Simulation summary

When O at the Σ3 [1-10] symmetric tilt grain boundary with (111) boundary plane in bcc Mo (interstitial solute, areal density 2.91 nm⁻²) is calculated with r²SCAN, the shortest O-Mo distance is 2.11 Å, the Bader charge of the O solute is -1.25 e and the expansion normal to the boundary, relative to the clean one is 0.13 Å.